rev-vdW-DF2//r²SCAN+rVV10 run on chlorine-covered germanium (110) surface, reaction H2(g) + Cl* → H* + HCl(g) (exchange with a surface group; the two bonds swap partners) at a surface Ge atom, A = 1.36 nm² per surface cell (remark: not checked against measurements; includes the strain of a crowded layer) finished: pre-reaction adsorption energy, negative when bound = -0.15 eV, energy change on going from the separated reactants to the separated products = 0.11 eV, product-complex energy relative to the separated reactants (products adsorbed, not yet desorbed) = -0.06 eV, energy needed to release the adsorbed product into the gas phase = 0.17 eV
RPBE//r²SCAN+rVV10 run on monoclinic HfO2(-111) with hydroxyl coverages of 2.3 OH/nm² (terminal) and 2.3 OH/nm² (bridging), reaction O-Hf(NEtMe)3* + O3 → O-Hf(NEtMe)2(NMeCHMe-OOOH)* (oxidant's insertion; following O-H* + Hf(NEtMe)4 → O-Hf(NEtMe)3* + HNEtMe; the grafted Hf is bonded to two O of the surface), A = 1.31 nm² per surface cell (remark: not checked against measurements; an electron probably moves on adsorption; its electronic state is in doubt; other bonds change too; the surface has already gained unpaired spins) finished: pre-reaction adsorption energy, negative when bound = -0.60 eV
rev-vdW-DF2//r²SCAN+rVV10 run on α-Al2O3 (0001), clean surface, ligand transfer O* + SO2Cl2 → O-SO2Cl* + Cl*, which hands Cl to a top Al atom (originally bonded to 3 O), surface area of 1.37 nm² per cell (remark: not checked against measurements) finished: binding energy of the reactant on the surface before reaction (negative if bound) = -0.96 eV, reaction energy referenced to the separated reactants = -2.44 eV
r²SCAN+rVV10 run on amorphous SiO2 surface with 1.4 free OH/nm², etch step (*O)3SiF + HCl(g) → (*O)2SiClF + *OH (HCl breaking the Si-O back bond), at the Si atom initially bonded to one F (1.58 Å) and three O (1.62, 1.64, 1.66 Å), 1.66 Å bond cleaved, 1.45 nm² surface cell (remark: not checked against measurements; one patch of a glass that a learned potential made; one site of one small amorphous model; the surface is metastable, as it has a lower form) finished: initial-state adsorption energy Ead (negative for binding) = -0.32 eV, ΔE_rxn from isolated reactants to product = -1.20 eV, energy of reaction from isolated reactants to product at the most favorable site sampled = -1.31 eV
HSE06-D3(BJ)//r²SCAN+rVV10 with a CCSD(T) cluster correction run on dimer-reconstructed Si(100)-(2×1) surface with each dimer atom capped by one Cl, etch step (*Si)2GeCl2 + Cl2(g) → (*Si)GeCl3 + *SiCl (Cl2 breaking the Ge-Si back bond; once the site has reacted with 1 Cl2; Ge in place of the reacting Si atom), surface area of 1.18 nm² per cell (remark: not checked against measurements; includes the strain of a crowded layer) finished: binding energy of the reactant on the surface before reaction (negative if bound) = -0.17 eV, reaction energy referenced to the separated reactants = -2.24 eV
r²SCAN+rVV10 run on β-Si3N4(0001) bearing 6.0 NH2 groups and 6.0 NH groups per nm², reaction N-WCl4* + NH3 → N-WCl3(NH2)* + HCl (co-reactant's ligand exchange; following N-H* + WCl5 → N-WCl4* + HCl; the grafted W is bonded to one N of the surface; one surface proton has also moved), A = 1.50 nm² per surface cell (remark: not checked against measurements) finished: pre-reaction adsorption energy, negative when bound = -0.99 eV, energy change on going from the separated reactants to the separated products = 0.74 eV, reaction energy from separated reactants to separated products, best site found = 0.59 eV, product-complex energy relative to the separated reactants (products adsorbed, not yet desorbed) = 0.07 eV, energy needed to release the adsorbed product into the gas phase = 0.67 eV
rev-vdW-DF2//r²SCAN+rVV10 run on hydrogen-passivated Si0.5Ge0.5(100)-2×1 surface with a single H bonded to every dimer atom, etch step (*Ge)(*Si)SiF2 + HF(g) → (*Ge)SiF3 + *SiH (HF breaking the Si-Si back bond; once the site has reacted with 1 HF), at the Si that starts bonded to F at 1.60, F at 1.61, Si at 2.35 and Ge at 2.39 Å, whose 2.35 Å bond breaks, 1.22 nm² cell (remark: not checked against measurements; one random arrangement of the alloy) finished: initial-state adsorption energy Ead (negative for binding) = -0.26 eV, ΔE_rxn from isolated reactants to product = -1.12 eV
RPBE//r²SCAN+rVV10 run on fluorinated anatase TiO2(101), with 5.2 terminal F and 5.2 bridging F per nm², etch step *TiF2 + HF(g) → *TiF2-F + H (on 1 F) (HF splitting its H-F bond), 1.16 nm² cell (remark: not checked against measurements) finished: initial-state adsorption energy Ead (negative for binding) = 0.01 eV, energy of the same dissociation (from the separated reactants to its lowest product found, which may be bonded otherwise than in the equation) = 0.99 eV
rev-vdW-DF2//r²SCAN+rVV10 run on bare Cu(110) surface, etch step CH3Cl(g) → CH3 (on 2 Cu) + Cl (on 2 Cu) (CH3Cl breaking its C-Cl bond), surface area of 1.08 nm² per cell (remark: not checked against measurements) finished: binding energy of the reactant on the surface before reaction (negative if bound) = -0.42 eV, reaction energy referenced to the separated reactants = -1.71 eV
RPBE//r²SCAN+rVV10 run on hydrogen-covered germanium (111) surface, reaction Cl(g) + H* → HCl(g) (abstraction by a radical) at a surface Ge atom, A = 1.25 nm² per surface cell (remark: not checked against measurements) finished: pre-reaction adsorption energy, negative when bound = -1.43 eV, energy change on going from the separated reactants to the separated products = -1.84 eV, product-complex energy relative to the separated reactants (products adsorbed, not yet desorbed) = -1.86 eV, energy needed to release the adsorbed product into the gas phase = 0.02 eV
rev-vdW-DF2//r²SCAN+rVV10 run on otherwise H-covered 4H-SiC(000-1) with bilayer steps, reaction SiCl4(g) → SiCl3* + Cl* (dissociative adsorption; SiCl3 goes to the C atom and Cl to the Si atom) at an atom of a step's edge and a top atom bonded to it (bare Si and bare C), 2.62 nm² cell (remark: not checked against measurements) finished: pre-reaction adsorption energy, negative when bound = -0.38 eV, energy of reaction, from isolated reactants to product = -3.19 eV
RPBE//r²SCAN+rVV10 run on hydroxylated β-Ga2O3(010) with 5.8 terminal and 5.8 bridging OH/nm², reaction O-H* + SnMe(NMe2)3 → O-SnMe(NMe2)2* + HNMe2 (first ligand exchange), A = 1.37 nm² per surface cell (remark: not checked against measurements) finished: pre-reaction adsorption energy, negative when bound = 0.21 eV, energy change on going from the separated reactants to the separated products = 0.28 eV, reaction energy from separated reactants to separated products, best site found = 0.78 eV, product-complex energy relative to the separated reactants (products adsorbed, not yet desorbed) = 0.56 eV, energy needed to release the adsorbed product into the gas phase = -0.28 eV